a-InGaZnO₄ at a low density of 5.24 g/cm³, In atom (bonded to 4 O at 2.04 to 2.09 Å), sample 3, generated by quenching, no defect introduced by LAK on r²SCAN geometries (remark: such values missed their lab check, which had only other elements; a learned potential made the glass) -> ¹¹⁵In NMR quadrupolar coupling parameter C_Q 219 MHz
a-InGaZnO (In:Ga:Zn = 3:1:2), In atom (bonded to 6 O at 2.13 to 2.56 Å), sample 3, generated by quenching, no defect introduced by r²SCAN with semicore states (remark: such values missed their lab check, which had only other elements; a learned potential made the glass) -> ¹¹⁵In NMR quadrupolar coupling parameter C_Q 196 MHz